1. B1 yttrium monosulfide, face: (1 1 1), rich: S: r2SCAN+rVV10 surface energy of the most stable (111) termination in the S-rich limit 0.83 J/m^2, work function of the energetically preferred (111) termination in the sulfur-rich limit 5.15 eV